Relaxed structures from a DFT study of La on Hf's site near the interface of amorphous HfO2 on amorphous InGaZn4O7

They can include metastable forms and reference structures, such as a clean host or a free molecule. Learned potentials proposed many of the starting structures, and made any amorphous part.

A periodic cell (Ga22Hf79In22LaO314Zn88, charge +1), relaxed in HSE06:
526
Lattice="11 11 0 -11 11 0 0 0 26.5684" pbc="T T T"
O -6.614 8.6 0.135
O 4.375 8.617 0.124
O -0.05 18.125 0.542
O -0.053 7.112 0.55
O 2.941 17.47 0.644
O 2.936 6.481 0.653
In 1.524 2.495 0.829
O -1.284 20.507 0.846
O -4.231 8.957 0.917
O 6.765 8.962 0.906
O -1.286 9.491 0.889
In 1.478 13.507 0.856
Zn 0.186 21.777 1.029
Zn -3.659 7.092 1.107
Zn 0.156 10.784 1.057
Zn -3.658 18.098 1.106
O -4.836 5.538 1.314
O -4.832 16.547 1.331
O 1.311 4.455 1.436
Zn -8.146 8.366 1.437
Zn 2.857 8.367 1.448
Zn -5.084 12.779 1.425
Zn 5.9 12.78 1.422
O 1.861 9.963 1.489
O -5.832 10.966 1.532
O 5.157 10.97 1.512
O 1.295 15.466 1.476
O -9.155 9.946 1.576
In -3.016 10.494 1.579
In 7.981 10.498 1.558
O -0.104 1.583 1.987
Zn 4.421 6.036 1.968
O -0.124 12.576 2.026
Zn 4.416 17.02 1.964
Zn -0.829 7.915 2.183
Zn -7.673 11.047 2.178
Zn 3.319 11.061 2.17
Zn -0.824 18.927 2.173
O -3.172 12.412 2.307
O 7.839 12.423 2.261
Zn -5.46 9.137 2.512
Zn 5.534 9.143 2.496
O -8.348 12.86 2.458
O 2.634 12.866 2.477
O -5.57 14.209 2.604
O 5.413 14.215 2.592
Ga -1.675 2.35 2.731
O -2.094 4.109 2.669
Zn -4.073 4.356 2.693
O -2.093 15.11 2.677
Zn -4.07 15.365 2.7
O -2.566 7.223 2.78
Ga -1.689 13.35 2.764
O -2.558 18.235 2.774
O -6.768 7.8 2.866
O 4.228 7.807 2.877
Zn 1.484 5.157 3.184
Zn 1.487 16.16 3.222
O 3.462 5.408 3.597
O -3.947 9.937 3.578
O 7.054 9.947 3.562
O 3.467 16.412 3.616
Zn 1 1.829 3.698
O 0.125 6.485 3.655
Zn 0.996 12.844 3.725
In -7.248 14.21 3.723
In 3.752 14.199 3.74
O 0.123 17.489 3.658
O -0.735 9.149 3.925
O -0.734 20.156 3.908
O -7.002 10.56 4.024
O 3.983 10.577 4.022
In -1.941 5.68 4.112
In -1.941 16.69 4.112
O 1.737 3.514 4.41
Zn -2.781 8.641 4.407
Zn 8.213 8.65 4.405
Zn -5.209 11.228 4.385
Zn 5.785 11.193 4.412
O 1.747 14.52 4.444
O -1.027 1.864 4.473
O -1.029 12.87 4.499
O -3.89 4.857 4.618
Ga 3.617 7.029 4.605
O 2.192 8.342 4.584
O -3.89 15.87 4.62
Ga 3.639 18.05 4.581
O 2.194 19.329 4.598
Zn -0.851 10.932 4.708
Zn 10.138 10.928 4.709
Ga 0.412 7.928 4.772
Ga 0.404 18.936 4.767
O -5.98 13.068 5.033
O 5.033 13.06 5.044
O -9.721 11.289 5.085
O 1.279 11.292 5.095
Ga -8.263 10.015 5.168
Ga 2.736 10.017 5.176
Zn 6.381 14.349 5.487
Zn -4.627 14.358 5.476
O -2.706 7.17 5.661
O -5.937 7.375 5.691
O 5.049 7.375 5.702
O -2.712 18.181 5.657
O -0.943 4.938 5.849
Zn 1.06 4.663 5.886
Zn 1.052 15.663 5.922
O -0.946 15.941 5.85
Zn -1.424 3.037 6.077
Zn -4.462 6.13 6.068
O -2.092 10.43 6.104
O 8.91 10.412 6.11
Zn -1.425 14.047 6.091
Zn -4.469 17.14 6.066
O 2.387 6.072 6.224
O 2.374 17.064 6.294
O 6.013 10.818 6.4
O -4.983 10.856 6.38
Ga 1.191 1.327 6.639
O 0.1 7.919 6.579
O 0.074 18.916 6.568
Zn -5.628 8.986 6.721
Ga 1.206 12.321 6.656
O -3.226 13.422 6.734
O 7.783 13.399 6.74
Zn 5.325 8.943 6.82
Zn -6.327 12.315 6.766
Zn 4.694 12.291 6.776
O 0.473 2.973 6.909
O -7.691 9.487 6.875
O 3.275 9.478 6.896
Ga -3.31 11.517 6.929
Ga 7.686 11.483 6.948
O 0.47 13.96 6.924
O -5.636 15.496 6.875
O 5.385 15.503 6.895
In -1.517 6.541 7.304
Zn -0.821 9.555 7.324
In -1.534 17.546 7.303
O -8.144 12.113 7.391
O 2.877 12.105 7.4
Zn -0.816 20.548 7.355
Zn 3.723 5.31 7.455
Zn 2.027 7.663 7.54
Zn 3.723 16.282 7.472
Zn 1.978 18.627 7.552
O 0.13 0.27 7.713
O 0.161 11.244 7.724
O -3.332 5.495 7.983
O -3.367 16.53 7.971
O -4.645 8.328 8.324
O 6.292 8.329 8.417
In 6.615 14.632 8.415
In -4.415 14.671 8.409
Ga -8.326 10.44 8.451
Ga 2.682 10.438 8.495
O -5.767 13.039 8.504
O 5.273 13.002 8.514
Zn 0.641 3.874 8.701
O -0.319 5.56 8.738
O -1.633 8.379 8.703
O -3.299 11.264 8.738
Zn 0.655 14.865 8.713
O -0.314 16.55 8.705
O 3.515 6.868 8.771
O 7.715 11.238 8.759
O -1.609 19.386 8.753
O 1.469 20.068 8.827
O 2.601 4.142 8.908
O 1.503 9.051 8.9
O 2.626 15.125 8.883
O 3.502 17.873 8.864
Zn 3.348 13.337 9.196
Zn -7.681 13.355 9.212
Ga 0.274 0.901 9.44
Zn -6.351 8.341 9.408
Ga 0.275 11.899 9.451
In -4.222 6.427 9.588
O -6.781 10.24 9.557
O 4.217 10.241 9.628
Zn -5.242 11.537 9.576
Zn 5.785 11.502 9.62
In -4.265 17.488 9.581
Zn 4.576 8.305 9.655
O -0.314 2.567 9.793
In -3.323 9.347 9.763
In 7.718 9.334 9.827
O -8.926 11.754 9.818
O 2.077 11.781 9.821
O -0.288 13.569 9.811
O -5.638 15.927 10.035
O 5.382 15.879 10.02
In -0.134 8.902 10.21
In -0.066 19.931 10.274
In 3.314 5.535 10.415
O -0.874 10.852 10.366
O 10.153 10.888 10.429
Zn -2.75 12.352 10.424
Zn 8.32 12.361 10.427
O -3.642 14.12 10.381
O 7.412 14.117 10.409
In 3.336 16.462 10.426
Ga -0.728 16.908 10.429
Ga -0.724 5.887 10.472
O -4.921 7.948 10.808
O -2.568 17.113 10.841
O -2.563 6.087 10.901
O 6.239 8.037 10.922
O 4.086 13.119 11.043
O 0.527 18.101 11.033
O 0.464 7.141 11.086
O -4.11 10.985 11.078
O 6.981 11.016 11.123
O -6.947 13.105 11.06
Zn -5.438 14.36 11.343
O -2.106 8.871 11.442
Zn 5.609 14.342 11.35
In -7.615 10.987 11.494
In 3.359 11.032 11.541
O -1.999 19.87 11.506
O 3.738 7.31 11.594
Zn -2.582 15.267 11.596
Zn -0.199 2.577 11.745
Zn -2.534 4.241 11.672
O -0.517 4.523 11.721
O -0.585 15.552 11.687
O -9.33 9.722 11.831
Zn -0.224 13.629 11.767
O 1.612 9.941 11.979
O 2.405 4.69 12.124
Zn 2.03 8.078 12.061
O 2.297 15.617 12.06
O 3.74 17.84 12.1
Zn 2.082 18.867 12.067
Zn -1.576 10.611 12.206
Zn 9.373 10.625 12.271
O -1.914 12.602 12.266
O 9.112 12.619 12.361
Zn 2.763 13.693 12.408
Zn -2.735 7.413 12.522
Ga -5.817 7.938 12.481
O -6.288 9.692 12.499
Zn -8.246 13.647 12.454
Zn -2.753 18.384 12.482
Ga 5.174 8.038 12.56
O 4.779 9.841 12.598
O 1.068 1.634 12.849
Zn -4.682 10.786 12.931
Zn 0.657 5.51 13.028
Zn 6.43 10.85 12.975
O 1.035 12.886 12.992
Zn 0.57 16.46 13.018
O -5.822 15.006 13.156
O 5.188 15.017 13.159
O 6.5 7.042 13.418
O -4.506 7.061 13.436
Zn -9.931 10.701 13.426
O -7.19 11.872 13.465
O 3.762 12.018 13.468
O -2.825 15.098 13.525
O -2.781 4.13 13.601
Zn 3.522 16.128 13.585
O 1.44 7.234 13.69
Zn 1.025 10.922 13.695
O 1.365 18.19 13.743
Zn 3.501 4.95 13.757
O -4.454 12.602 13.783
Ga -2.739 13.264 13.828
O -1.481 17.677 13.829
O -1.544 6.79 13.911
O -0.816 10.007 13.859
O 6.61 12.648 13.867
Ga 8.33 13.304 13.94
O -0.781 21.012 13.938
Zn -4.493 5.11 13.985
Zn -4.519 16.098 13.974
Zn -0.243 8.159 14.284
O -3.865 9.61 14.299
O 7.217 9.608 14.302
Zn -0.313 19.112 14.342
O 3.001 3.133 14.401
O 2.986 14.267 14.404
O -0.038 4.572 14.639
Zn 4.081 10.33 14.591
O -0.042 15.298 14.589
O 4.516 8.249 14.652
Zn -6.983 10.318 14.685
Hf -6.169 13.248 14.708
Hf 4.839 13.292 14.684
O -6.552 8.332 14.759
O 2.191 9.816 14.914
O -8.976 9.928 14.974
Hf 1.173 13.749 14.99
La 0.887 2.619 15.1
O -1.727 12.522 15.166
Hf -1.747 16.23 15.244
O -1.544 1.585 15.255
Hf 2.586 18.716 15.331
Hf -1.734 5.371 15.355
O 3.118 5.843 15.412
Hf 2.564 7.793 15.362
Hf -2.269 10.354 15.366
O 3.098 16.808 15.421
Hf -4.498 7.907 15.526
Hf 6.511 7.862 15.502
Hf 8.762 10.282 15.456
O -3.772 5.941 15.628
O 0.954 11.931 15.627
O -3.74 16.917 15.595
O 4.784 11.738 16.023
O -5.847 14.832 16.012
O 5.108 14.828 16.041
O 0.634 7.943 16.113
O -2.568 8.395 16.149
O -6.251 11.735 16.082
O -2.513 19.342 16.132
O -2.823 14.755 16.191
O 0.644 18.982 16.174
O -2.767 3.803 16.264
O 7.57 11.508 16.533
O -0.738 10.02 16.582
O -3.467 11.463 16.581
O -9.631 12.05 16.82
O 1.849 14.367 16.821
O -0.738 20.986 16.768
Hf 1.313 10.323 16.865
O 1.95 3.526 17.026
O -5.669 6.572 17.027
O 5.35 6.581 16.986
O 5.884 9.13 16.98
Hf -9.725 9.974 16.977
O -1.221 16.982 16.997
Hf 3.47 4.794 17.115
O -8.078 8.721 17.129
O -5.144 9.111 17.05
Hf 3.387 15.692 17.137
O -1.221 6.086 17.179
O 2.906 8.78 17.165
Hf -2.263 13.082 17.203
Hf 8.71 13.1 17.291
Hf -4.416 4.744 17.38
Hf -4.366 15.726 17.354
Hf -0.9 8.089 17.451
Hf -0.898 18.884 17.553
Hf -5.159 11.086 17.701
Hf 5.835 11.1 17.655
O -0.764 14.495 18.036
O -0.724 3.581 18.074
O -9.019 11.687 18.094
O 1.957 11.73 18.083
Hf -6.528 7.931 18.206
Hf 4.479 7.954 18.17
O -0.863 12.025 18.296
O -3.723 13.893 18.33
O 7.197 13.886 18.328
O -0.871 1.091 18.384
O 3.017 6.283 18.426
O 2.947 17.256 18.359
Hf 0.897 13.314 18.515
O -6.082 15.301 18.499
O 4.856 15.276 18.506
Hf 0.875 2.489 18.567
O 0.352 9.401 18.615
O -3.287 16.867 18.711
O 0.518 20.146 18.734
O -3.361 5.844 18.765
O -2.232 8.681 18.941
O 4.726 9.906 18.941
O -2.206 19.67 18.942
O -6.342 9.929 18.983
O -3.54 11.289 19.049
O 7.469 11.328 18.992
O 0.102 17.566 19.129
Hf -1.48 5.194 19.223
O -5.892 12.538 19.234
O 5.073 12.504 19.217
O 2.272 14.82 19.234
Hf -1.447 16.064 19.183
O 0.288 6.864 19.363
O 2.261 3.817 19.468
Hf -1.666 10.63 19.586
Hf 9.292 10.641 19.606
O 5.613 7.435 19.835
O -5.39 7.462 19.852
Hf 4.135 14.243 20.096
Hf -6.785 14.325 20.116
Hf 1.771 16.684 20.078
Hf 1.806 5.702 20.181
O -2.387 3.649 20.341
Hf -3.363 7.733 20.313
Hf 7.653 7.677 20.296
Hf -3.793 13.014 20.329
Hf 7.139 13.011 20.325
Hf 1.036 8.78 20.375
O -2.361 14.622 20.414
O 0.547 2.074 20.534
O -8.622 10.552 20.543
O 0.611 12.985 20.513
O 2.374 10.313 20.572
Hf 4.333 10.967 20.553
Hf -6.616 11.054 20.59
O 2.702 18.6 20.646
Hf 1.177 19.971 20.595
O -0.135 4.721 20.783
O 2.667 7.58 20.783
O -0.088 15.644 20.778
O -2.034 12.129 20.866
O 8.901 12.14 20.885
O -2.06 6.435 20.95
O -2.062 17.381 20.96
O -0.154 10.331 21.055
O 5.846 14.429 21.121
O -5.077 14.455 21.134
O -0.187 21.427 21.055
O 3.312 12.664 21.183
O -7.617 12.778 21.196
O 3.511 15.994 21.189
O 3.612 5.072 21.279
O -2.68 9.529 21.304
O 8.307 9.529 21.281
O 6.127 11.527 21.433
O -4.836 11.558 21.474
Hf -1.093 2.775 21.601
Hf -0.989 13.733 21.596
Hf 4.683 7.33 21.688
Hf -6.333 7.411 21.692
Hf 1.564 11.716 21.847
O 4.706 9.43 21.865
O -6.311 9.478 21.891
Hf -9.406 11.939 21.874
O -0.052 7.964 22.064
O -0.073 18.989 22.055
O -4.321 8.007 22.18
O 6.697 7.975 22.157
O 1.362 16.942 22.31
O 1.38 5.872 22.365
Hf -0.823 5.926 22.507
Hf -0.819 16.874 22.479
O -5.277 5.903 22.631
O 5.772 5.888 22.692
Hf 6.566 10.027 22.704
Hf -4.421 10.054 22.74
O -3.152 13.53 22.712
O 7.836 13.584 22.66
Hf 9.855 9.886 22.849
O 1.687 3.127 22.915
O -9.365 9.67 22.883
Hf -1.119 9.855 22.866
O -0.162 1.16 23.001
O 1.576 9.731 23.012
O -0.174 12.152 22.953
O 1.705 14.248 22.964
Hf -4.456 15.066 23.014
Hf 6.491 15.09 22.979
Hf 2.911 15.686 23.136
O -0.732 3.953 23.233
Hf 2.894 4.591 23.171
O -0.722 14.933 23.229
O -2.756 5.496 23.443
O 3.59 7.302 23.394
Hf 1.567 7.703 23.423
O 3.534 18.262 23.357
O 8.257 10.909 23.549
O -2.731 16.483 23.479
Hf 1.488 18.683 23.481
O -2.726 10.866 23.586
O -6.396 14.476 23.645
O 4.582 14.503 23.638
O -8.483 11.915 23.722
O -2.155 8.242 23.775
O 2.345 11.988 23.788
O -2.194 19.303 23.798
Hf -3.908 7.091 24.109
Hf -3.907 18.084 24.105
O 5.705 11.613 24.227
O -5.28 11.595 24.261
Hf 0.441 2.497 24.536
O -0.026 6.736 24.474
O -4.953 8.899 24.512
O 6.046 8.905 24.495
Hf 0.524 13.467 24.505
O -0.082 17.717 24.48
Hf -3.236 12.5 24.672
Hf 7.701 12.506 24.656
O -0.177 20.638 24.685
O -0.253 9.694 24.765
Zn -1.923 4.165 24.917
O 2.465 5.645 24.857
Hf -9.141 10.439 24.917
Hf -6.918 12.862 24.869
Hf 4.035 12.885 24.853
Zn -1.875 15.14 24.928
O 2.406 16.701 24.85
Hf 1.82 10.425 25.005
O -3.833 14.56 25.006
O 7.139 14.58 24.962
O -1.516 2.111 25.146
O -1.46 13.089 25.135
O -5.421 6.118 25.245
O 5.596 6.129 25.283
O 2.124 8.401 25.259
O 2.171 19.446 25.252
O 2.351 2.902 25.525
Hf -7.115 7.158 25.468
Hf 3.897 7.154 25.478
Hf -1.144 8.095 25.645
O 2.378 13.918 25.594
Hf -1.166 19.108 25.643
O -0.068 4.139 25.746
O -7.357 11.023 25.799
O 3.648 11.024 25.75
O -0.031 15.102 25.756
O -2.813 7.003 25.907
O -2.808 18 25.912
O 0.826 0.863 26
Hf -5.455 10.174 26.092
Hf 5.537 10.18 26.063
O 0.819 11.883 26.058
O -3.734 11.388 26.335
O 7.264 11.378 26.303
Zn -5.108 15.403 26.286
Zn 5.874 15.398 26.269
Hf 1.085 5.646 26.395
O -5.931 13.616 26.409
O 5.09 13.593 26.375
Hf 1.072 16.63 26.419
